First-principles data

Formula & Space group & Case & Theory & Result \\
\hline
PdNi3 & C2/m & no spin & LDA & Fermi-surface average of v_F 1.735 10⁵ m/s \\
I6MgNaSb & P312 & - & SevenNet-l3i5+D3(BJ) (machine-learned potential) & elastic constant C44 6.83 GPa; VRH Poisson's ratio 0.330; isotropic aggregate V_P 2.533 km s⁻¹; v_t (polycrystal) 1.275 km s⁻¹; θ_D from the mean sound velocity 127.3 K \\
Bi2NiO8Pt & P2/m & - & r2SCAN & spin polarization around the Fermi energy 2.27 %; highest spin magnetic moment among all atomic sites 1.279 Bohr magnetons \\
Co2CuW & I4/mmm & - & PBEsol & lowest zone-center optical phonon frequency (negative if imaginary) 148.8 1/cm \\